- clean Ru(0001) surface, reaction Ru(chd)(CO)3 → C9H7O3Ru* + H* (by C-H scission; Ru(chd)(CO)3 = tricarbonyl(1,3-cyclohexadiene)ruthenium) at a full inhibitor layer of acetic acid (bound by AcOH → C2H3O2* + ½ H2; 7.6 per nm²), 1.57 nm² cell, gas at 10 Pa: transition-state theory on rev-vdW-DF2//r²SCAN+rVV10 (remark: not checked against measurements; a surface atom is drawn up, over an unknown barrier; from a constrained structure, not a true saddle; the inhibitors move aside, over an unknown barrier; with estimated vibrations) log10[k(250 °C)/s⁻¹] for the adsorbed precursor state reacting -46.8
- non-crystalline HfO2 with 6.7 surface OH groups per square nanometer, reaction APTES → C9H22NO3Si* + H* (by N-H scission; APTES = (3-aminopropyl)triethoxysilane), 1.19 nm² cell, gas at 10 Pa: transition-state theory on rev-vdW-DF2//r²SCAN+rVV10 (remark: this method missed its lab check on sticking probabilities; a higher saddle may lie on the way; an unconfirmed saddle; one patch of a glass that a learned potential made; with estimated vibrations) log10[k(250 °C)/s⁻¹] for the adsorbed precursor state reacting -0.6
- non-crystalline SiO2 with 4.1 surface OH groups per square nanometer, reaction [C6H4N3]* + Ru(EtCp)2 → EtCp* + [C6H4N3]Ru(EtCp) (Ru(EtCp)2 = bis(ethylcyclopentadienyl)ruthenium) at a full inhibitor layer of benzotriazole (bound by benzotriazole + OH* → C6H4N3* + H2O; 2.1 per nm²), 1.45 nm² cell, gas at 10 Pa: transition-state theory on optB88-vdW//r²SCAN+rVV10 (remark: not checked against measurements; a higher saddle may lie on the way; from a constrained structure, not a true saddle; one patch of a glass that a learned potential made; the slab has a lower form; with estimated vibrations) log10[k(250 °C)/s⁻¹] for the adsorbed precursor state reacting -31.1
- amorphous Si3N4 film surface with NH2 and NH site densities of 4.3 and 4.3 nm⁻², respectively, reaction N-H* + Hf(MeCp)2Me(OMe) → N-Hf(MeCp)2(OMe)* + CH4 (Hf(MeCp)2Me(OMe) = methoxo(methyl)bis(methylcyclopentadienyl)hafnium), 1.16 nm² cell, gas at 10 Pa: transition-state theory on HSE06-D3(BJ)//r²SCAN+rVV10 (remark: r2SCAN+rVV10 missed its lab check on sticking probabilities; its edge-sharing tetrahedra may be unusually reactive; one patch of a glass that a learned potential made; the slab has a lower form; with estimated vibrations) log10[k(250 °C)/s⁻¹] for the adsorbed precursor state reacting 1.2